DFT results

With harmonic transition-state theory on RPBE//rev-vdW-DF2, we obtain for the reaction MoBr4* + H* → MoBr3* + HBr* on Mo/N-terminated β-Mo2N(001) (remark: the program warned about an electronic state; close to its periodic image, so may depend on the cell's size; a much lower path may exist; the path's real top is probably higher; probably too high; only an estimate, as no saddle converged; a reactant or product has no intact minimum) a log10 of the forward rate coefficient in s⁻¹ per surface site at 200 °C, for unit coverages of the reactants of -15.3, a log10 of the forward rate coefficient in s⁻¹ per surface site at 300 °C, for unit coverages of the reactants of -10.0 and a log10 of the forward rate coefficient in s⁻¹ per surface site at 400 °C, for unit coverages of the reactants of -6.2.